Crystal & Symmetry & Theory & Shear modulus [GPa] & Young's modulus [GPa] & experimental value \\
\hline
Y-Fe-Ni-Bi compound Y$_{8}$FeNi$_{7}$Bi$_{8}$ & F-43m, #216 & r2SCAN & 52 & 131 & - \\
actinium vanadium oxide (AcVO$_{3}$) & Pm-3m, #221 & r2SCAN & 104 & 264 & - \\
niobium ruthenium phosphide (NbRuP) & Pnma, #62 & r2SCAN & 125 & 324 & - \\
alpha-B & - & r2SCAN & 210 & 476 & B (phase not stated): shear modulus 179.2 GPa, Young's modulus 441 GPa (approximate) \\
Ca-Pd-Pt compound CaPd$_{2}$Pt$_{3}$ & P6/mmm, #191 & r2SCAN & 73 & 191 & - \\
AgSn8W7O32 & P1 & r2SCAN & 42 & 106 & - \\
ZnSiBiSb & R3m & r2SCAN+rVV10 & 13 & 35 & - \\
η6-Cu$_{5}$Sn$_{4}$ & - & r2SCAN+rVV10 & 46 & 119 & - \\
BaRhGe3 & I4mm & r2SCAN & 42 & 109 & - \\
Mn-Ir-Al compound MnIr$_{2}$Al$_{4}$ & R-3m, #166 & r2SCAN & 86 & 220 & - \\
Sr2LuBiO6 & P21/c & r2SCAN+rVV10 & 74 & 188 & - \\
Bi$_{3}$TeS$_{2}$ & P-3m1, #164 & r2SCAN+D4 & 17 & 43 & - \\
Cs2HfF6 & P-3m1 & r2SCAN+rVV10 & 15 & 38 & - \\
hafnium tin oxide (HfSnO$_{4}$) & P2/c, #13 & r2SCAN+rVV10 & 87 & 228 & - \\
pyrochlore Lu$_{2}$V$_{2}$O$_{7}$ & Fd-3m, #227 & r2SCAN+U+rVV10 & 103 & 269 & - \\
Zr-Au-Be compound Zr$_{2}$AuBe$_{2}$ & P4/mbm, #127 & r2SCAN & 80 & 202 & - \\
strontium bismuth oxide (SrBiO$_{3}$) & P2$_{1}$/c, #14 & r2SCAN+rVV10 & 56 & 146 & - \\
Sc$_{6}$SbSe$_{3}$ & P2$_{1}$/m, #11 & r2SCAN & 34 & 87 & - \\
TiV2O6 & Cm & r2SCAN+U+rVV10 & 80 & 206 & - \\
Ni16ZrSi15O48 & P1 & r2SCAN+U & 61 & 156 & - \\
GeSi7 & P-43m & r2SCAN & 67 & 163 & - \\
double perovskite Ba$_{2}$MgMoO$_{6}$ & - & r2SCAN+U & 82 & 204 & - \\
Sr3Ta4O12F2 & R-3m & r2SCAN & 98 & 240 & - \\
LaMgGeSi & I4$_{1}$/amd, #141 & r2SCAN & 55 & 132 & - \\
bismuth manganese gallium sulfide (Bi$_{7}$MnGa$_{16}$S$_{32}$) & I4, #79 & r2SCAN & 20 & 47 & - \\
Fe$_{2}$(CH$_{4}$N$_{2}$S)$_{2}$(NO)$_{4}$(S$_{2}$O$_{3}$) & P-1, #2 & r2SCAN+rVV10 & 7 & 19 & - \\
MnGeTe3 & R-3 & r2SCAN+rVV10 & 14 & 36 & - \\
silver aluminum oxide (AgAlO$_{2}$) & P6$_{3}$/mmc, #194 & r2SCAN+rVV10 & 63 & 170 & - \\
Ca$_{4}$Al$_{2}$Si$_{2}$O$_{11}$ & C2, #5 & r2SCAN & 89 & 223 & - \\
magnesium mercury selenide (Mg$_{2}$HgSe$_{3}$) & Cc, #9 & r2SCAN & 16 & 44 & - \\
cobalt vanadium germanide (Co$_{2}$VGe) & Fm-3m, #225 & r2SCAN & 91 & 241 & - \\
rhodium germanide (Rh$_{2}$Ge) & Fm-3m, #225 & r2SCAN & 43 & 121 & - \\